When a C atom (in C8H13Pt; bonded to 3 C and Pt) of reacted Pt(MeCp)Me3 (split into C8H13Pt (on Ge) and CH3 (on Ge)) on pristine p(2×2)-reconstructed Ge(100) with buckled dimers (areal coverage of 0.78 per square nanometer) is calculated with HSE06 ΔSCF on r2SCAN+rVV10 geometries (remark: not checked against measurements; other products may be lower), the core-level C 1s binding-energy shift (relative to C bonded to 3 C and Pt in gaseous Pt(MeCp)Me3) is -0.75 eV.